* Os2Al3 (I4/mmm), randomly placed Al atoms on Os sites, 6.0 per 100 lattice sites, or 15% of the Os sites: PBEsol shortest Os–Os distance 2.98 Å, closest Os···Al contact 2.46 Å, shortest Al–Al distance 2.54 Å